1. KCu2Se2 (space group I4/mmm): DFT-PBEsol electron-phonon resistivity at 300 K 49.7 μΩ·cm
2. huntite (CaMg3(CO3)4), temperature: 300: Boltzmann equation in PET-MAD, on a structure that the potential relaxed and DFT didn't relative weight of the Wigner coherence term in κ_lat at 300 K (BTE with an ML interatomic potential) 15 %, four-phonon scattering rate normalized to the total rate for heat-carrying phonons at 300 K (BTE with MLP force constants) 20 %, thermal-conductivity-weighted median phonon mean free path at 300 K from the BTE with a machine-learning interatomic potential 8.5 nm
3. Be3WN4 (space group P-43m): DFT-r2SCAN calculated direct gap E_g^dir 3.60 eV
4. Th2TiIr3Al8 (space group Cmcm): DFT-r2SCAN (remark: the magnetic order is undecided) total magnetic moment per atom 0.08 μB/atom